DFT results

NH2NH on NH-precovered Mo(110) (12.5 NH/nm²), 1.12 nm² cell
functional: rev-vdW-DF2
d(N_ads–Mo_surf), shortest: 2.15 angstrom
intra-adsorbate N–H bond length: 1.03 angstrom
length of the N–N bond in the adsorbed state: 1.46 angstrom

adsorption structure of NH3 on bare, non-hydroxylated β-Mo2N(001), coverage 0.69 per nm², intact
functional: rev-vdW-DF2
remark: the surface is metastable, as it has a lower form
length of the shortest adsorbate-to-surface N-Mo bond: 2.27 angstrom